At the PET-OMat-S (machine-learned potential) level, Li_i^0 in tetragonal CuIn2O4 (#141) (28-atom supercell, referenced to the pure elements) shows a formation energy E_f of -2.6 eV.
According to SevenNet-l3i5 (machine-learned potential), V_S^0 (next to 3 Cd and 1 Zn) in trigonal CdS2Zn (#156) (36-atom supercell, referenced to the pure elements) has a formation energy E_f of 2.1 eV.
According to PET-MAD-S 1.6 (machine-learned potential), a neutral S interstitial in ZrSnS3Se (P3m1) (24-atom cell, from the pure elements) (remark: doubtful: it includes the strain energy of another functional's geometry) has a formation energy E_f of 1.2 eV.
At the PBE+D3(BJ) level, V_Al^0 in rhombohedral AlGaO3 (#161) (40-atom supercell, referenced to the pure elements) (remark: doubtful: it includes the strain energy of another functional's geometry) shows a formation energy E_f of 12.1 eV.
According to DFT (r2SCAN), V_As^0 in tetragonal AsLiMn (#129) (24-atom supercell, referenced to the pure elements) (remark: not the ground state; doubtful: it includes the strain energy of another functional's geometry) has a formation energy E_f of 2.6 eV.
According to DFT-LDA, a neutral Ti interstitial in half-Heusler TiPtGe (F-43m) (48-atom cell, from the pure elements) (remark: doubtful: it includes the strain energy of another functional's geometry) has a formation energy E_f of 0.9 eV.
At the DFT (PBE) level, a neutral Ge vacancy in rutile GeO2 (P42/mnm) (24-atom cell, O-rich) shows a formation energy E_f of 6.2 eV.
According to DFT (PBEsol), a neutral O vacancy (3-fold site) in NaLiNb2O6 (R3) (40-atom cell, from the pure elements) has a formation energy E_f of 5.9 eV.
At the DFT (PBEsol) level, V_As^0 in tetragonal As4Ta5 (#87) (27-atom host supercell, As-rich regime) shows a formation energy E_f of 3.5 eV.
According to PET-OMat-S (machine-learned potential), Al_i^0 in trigonal AlInN3Y (#156) (24-atom supercell, referenced to the pure elements) has a formation energy E_f of 4.4 eV.
At the SevenNet-l3i5 (machine-learned potential) level, V_O^0 (site 1 of 5) in monoclinic K2NbO6Ta (#6) (30-atom supercell, referenced to the pure elements) shows a formation energy E_f of 5.1 eV.
According to DFT (r2SCAN), V_Mg^0 (site 4 of 4) in rhombohedral Mg7SeTe6 (#166) (42-atom supercell, referenced to the pure elements) (remark: doubtful: it includes the strain energy of another functional's geometry) has a formation energy E_f of 3.2 eV.